Calculated properties

polar orthorhombic (Pca21) HfO2 with Sc on 6.25% of the cation sites and compensating vacancies on 1.56% of the O sites, (001) film with ε_xx = ε_yy = -3% in the film plane, one Hf30Sc2O63 SQS supercell, homogeneous reversal, former spacer layers carrying the polarization afterwards and former polar layers acting as spacers by DFT-LDA (remark: the same calculation in r2SCAN+rVV10 missed its lab check; real films switch at far lower fields) => intrinsic coercive field from the maximum slope of the switching path, forward 14.6 MV/cm, backward-switching intrinsic E_c, from the steepest gradient of the energy–polarization path 13.7 MV/cm